- SnPbCd2SeTe3 (Pm): PBEsol volume 33.0 Å³/atom